DFT results

Q: What does r²SCAN give for an In atom (bonded to 5 O; 3.26 Å from the defect) at interstitial H (charge -1; as H on metal; nearest metals Zn at 1.6 Å, In at 2.0 Å, Zn at 2.3 Å, Zn at 2.8 Å and In at 3.3 Å) in amorphous indium zinc oxide with an atomic In:Zn ratio of 1:2 (remark: not checked against measurements; a learned potential made the glass; usually not the lowest form at this charge; without the cell's charged background, about 0.2 eV higher per unit of positive charge; with the core hole its sign may differ)?
A: The ΔE<sub>B</sub>(In 1s, initial state) with respect to the pristine-film In average is 0.11 eV and the In 1s binding energy shift without final-state effects, relative to the same atom in the absence of the defect is -0.04 eV.

Q: What does transition-state theory on r2SCAN+rVV10 give for the reaction MoCl5 → MoCl4* + Cl* at a full inhibitor layer of imidazole (bound by imidazole → C3H3N2* + ½ H2; 5.9 per nm²) on pristine Mo(110) (1.54 nm² periodic slab, gas held at 10 Pa) (remark: not checked against measurements; each molecule is taken to wait as the bound ion; the adsorbed precursor is ionized, so this holds only at about one per cell; the product can fall back, so it assumes a further step that takes 1 s; with estimated vibrations)?
A: The log10 of the site-normalized net reaction rate in s⁻¹ at 250 °C, with competing channels neglected is -5.2, the log10 of the site-normalized net reaction rate in s⁻¹ at 400 °C, with competing channels neglected is -2.9 and the log10 of the site-normalized net reaction rate in s⁻¹ at 550 °C, with competing channels neglected is -2.6.

Q: What does r2SCAN+rVV10 give for Si(110), with one H on each top Si atom, after adsorbing 2.4 HF per nm² (1.25 nm² cell) (remark: a rebuilt layer, which a real surface needn't reach; from a provisional projection)?
A: The ⟨ICOHP⟩ of intact Si–Si back bonds, before modification, surface Si sites taking up 1 added H is -5.55 eV and the bond-averaged ICOHP for intact back bonds from surface Si with 1 added H to neighboring Si, after modification is -5.58 eV.

Task: estimate the CCSD(T)//ωB97X-D3(BJ) result for the gas-phase dissociative ionization e⁻ + C2F3Br → CFBrCF + F⁺ + 2 e⁻ (parent molecule: bromotrifluoroethylene).
Answer: thermochemical onset at 0 K 22.70 eV

Q: What does r2SCAN+rVV10 give for a 5-atom Ni cluster on Cu(111) (unreacted with the surface) (remark: this method missed its lab check)?
A: The energy of the heaped or upright form less the flat-lying form is 0.15 eV.

Task: estimate the LAK on r2SCAN geometries result for an O atom (bonded to 2 Ga and 1 Zn; 3.07 Å from the defect) at interstitial H (charge -1; as H on metal; nearest metals Ga at 1.6 Å, Ga at 1.9 Å, Ga at 2.6 Å, Zn at 2.7 Å and Zn at 3.2 Å) in amorphous gallium zinc oxide with an atomic Ga:Zn ratio of 2:1 (remark: such values missed their lab check; a learned potential made the glass; usually not the lowest form at this charge).
Answer: ¹⁷O QCC (C_Q) 5.15 MHz

Q: What does r2SCAN+rVV10 give for a zero-bias MIM junction of FE Hf<sub>0.5</sub>Zr<sub>0.5</sub>O<sub>2</sub>(001) (Pca2_1) with Mo(110) on both sides (8 cation planes thick, ordered alloy, bcc Mo strained to fit the film, abrupt single-domain model, polarization counted from cubic fluorite, polarized from bottom to top, with one O vacancy between cation planes 1 and 2 from the bottom, on a site that is fourfold in the bulk, one per 79 Å², neutral cell, planes counted from the interface that the polarization points away from) (remark: not checked against measurements; the defect is spread over several sites)?
A: The DOS(E<sub>F</sub>) of cation plane 1 is 0.13 per eV per cation, the DOS(E<sub>F</sub>) of cation plane 2 is 0.0093 per eV per cation, the DOS(E<sub>F</sub>) of cation plane 3 is 0.00070 per eV per cation, the DOS(E<sub>F</sub>) of cation plane 4 is 4.8e-05 per eV per cation, the DOS(E<sub>F</sub>) of cation plane 5 is 5.9e-05 per eV per cation and the DOS(E<sub>F</sub>) of cation plane 6 is 0.00069 per eV per cation.

Q: What does rev-vdW-DF2 give for the Rh<sub>2</sub>Si (011) surface (Pnma) (outer planes as cut: Rh2/Si2/Si2/Rh2 at depths of 0.0/0.1/1.1/1.3 Å, axes: 5.5 × 3.9 × 7.4 Å) (remark: not checked against measurements)?
A: The surface energy γ (at mid-range chemical potentials) is 2.26 J/m2, the surface energy γ (Si-poor limit) is 2.43 J/m2 and the surface energy γ (Si-rich limit) is 2.09 J/m2.

Q: What does r2SCAN+rVV10 give for pseudomorphic Nb/Zr(0001)?
A: The ε<sub>min</sub> relative to the film's own bcc (110) (tensile > 0) is -1.8 %, the ε<sub>1</sub> relative to its own bcc (110) (principal misfit strains ε<sub>1</sub> ≥ ε<sub>2</sub>, tension positive) is 20.2 % and the misfit strain ε<sub>m</sub>, fcc (111) reference at equal volume per atom (tensile positive) is 10.2 %.

Q: What does rev-vdW-DF2 give for the transition state for diffusion of F into the Al-terminated γ-TiAl(110) surface (indices of the four-atom cell, 1.5 F atoms/nm², between its most stable site on the surface and that up to 2.15 Å deep)?
A: The F local-mode frequency, lower of two normal to the migration path, host frozen is 248 1/cm and the frozen-host vibration frequency of the fluorine atom for the harder of its two modes transverse to the path is 488 1/cm.

Task: estimate the r²SCAN result for GaAs (F-43m) at 6.25% Bi occupancy of the As site (1.4×10²¹ Bi atoms per cm³) (periodic charge-neutral doping, pristine r2SCAN lattice constants, SOC not included) (remark: not checked against measurements).
Answer: dopant-induced VB edge shift (host-core reference) 0.144 eV, band-unfolding weight of the VBM state 92 %, percentage contribution of bismuth to the valence band maximum (VBM) 11 %, CBM shift upon doping, with host-core alignment 0.043 eV, unfolded spectral weight of the conduction band minimum 94 % and fraction of the conduction band edge state on bismuth 1.9 %

Task: estimate the RPBE//rev-vdW-DF2 result for an adlayer of chd on Al-terminated RuAl(100) (1.07 nm² cell, chd: 1,3-cyclohexadiene) (remark: not checked against measurements; at best metastable in rev-vdW-DF2; a forced packing, past saturation).
Answer: average chemisorption or physisorption energy per adsorbate at 4.7 per nm², negative if bound 1.52 eV

Q: What does PBEsol give for BaZn2Si2 (I4/mmm) (r2SCAN structure)?
A: The (ρ₀λ)_a, constant mean free path is 23.6 ×10⁻¹⁶ Ω m², the ρ₀λ product along c (constant mean free path approximation) is 35.6 ×10⁻¹⁶ Ω m² and the ρ×λ figure of merit (constant mean free path, from the isotropic average of the conductivity tensor) is 26.6 ×10⁻¹⁶ Ω m².

Task: estimate the r²SCAN result for an O atom (bonded to 2 Ga and 1 Zn; 3.65 Å from the defect) at interstitial H (charge -1; as a hydroxyl; nearest metals Zn at 2.3 Å, Zn at 2.3 Å, Ga at 2.5 Å, Ga at 2.8 Å and In at 3.0 Å) in amorphous In-Ga-Zn oxide (In:Ga:Zn = 1:1:2) (remark: not checked against measurements; a learned potential made the glass; metals trap two of the electrons, and in HSE06 such forms are almost never as stable as charge +1; without the cell's charged background, about 0.2 eV higher per unit of positive charge; with the core hole its sign may differ).
Answer: ΔE<sub>B</sub>(O 1s, initial state) with respect to the pristine-film O average -0.12 eV and O 1s binding energy shift without final-state effects, relative to the same atom in the absence of the defect -0.05 eV

Q: What does LAK on r2SCAN geometries give for an O atom (bonded to 3 In at 2.06 to 2.13 Å) in InGaZnO<sub>4</sub> (amorphous) (pristine structure from quench run 7) (remark: such values missed their lab check; a learned potential made the glass; the sign means little, as η is near 1)?
A: The ¹⁷O QCC (C_Q) is 4.33 MHz.

Task: estimate the optB88-vdW//rev-vdW-DF2 result for CH<sub>2</sub>CH(ads) → CH<sub>2</sub>C(ads) + H(ads) on hexagonal MoSi<sub>2</sub>(10-11) (Si termination) (remark: not checked against measurements).
Answer: ΔE of reaction with adsorbates at infinite separation -0.02 eV